Computed values

Compound & Space group & Case & Functional & Remark & Result & experiment \\
\hline
rock-salt SrSe & Fm-3m & - & r²SCAN & - & lattice constant a 6.274 Å & a = 6.246 Å (rock salt) \\
ordered Mg0.5Zn0.5Sn2O5 & Amm2 & N_O center (next to 3 Sn and 1 Zn), 10% N-doped & r²SCAN & doubtful & largest spin moment on one atom 0.569 μB & - \\